compound & symmetry & theory & modulus of rigidity [GPa] & Young's modulus [GPa] \\
\hline
marcasite-type NiSe$_{2}$ & Pnnm, No. 58 & r2SCAN+rVV10 & 51 & 127 \\